DFT results

* a-HfO₂ surface, no adsorbates, etch step *HfBr3 + HBr(g) → *HfBr3-Br + H (on 1 O), where Br is shared with Hf and Hf (HBr splitting its H-Br bond; once the site has reacted with 3 HBr), 1.19 nm² cell: RPBE//r2SCAN+rVV10 (remark: not checked against measurements; a surface atom is also pulled from its site; one patch of a glass that a learned potential made; other bonds change too; the product isn't quite the equation's) reaction energy ΔE_r from the isolated reactants to the product -1.20 eV
* reaction Hf(CH3O)(MeCp)(CH3)* → Hf(MeCp)(CH3)* + CH3O* on Hf/N-terminated HfN(100): RPBE//rev-vdW-DF2 (remark: this method puts whole depositions too far uphill) reaction energy at infinite separation of the adsorbed species 0.13 eV
* reaction W((CH3)3CN)2(N(CH3)2)2* → W((CH3)3CN)(N(CH3)2)2* + (CH3)3CN* on W(110): optB88-vdW//rev-vdW-DF2 (remark: this method puts whole depositions too far uphill) reaction energy at infinite separation of the adsorbed species -1.56 eV
* reaction Ru(dmpd)2* + O* → Ru(CH3C(CH)CHC(CH2)CH3)(dmpd)* + OH* on Ru(0001), dmpd: 2,4-dimethylpentadienyl: rev-vdW-DF2 (remark: this method puts whole depositions too far uphill) reaction energy at infinite separation of the adsorbed species -2.30 eV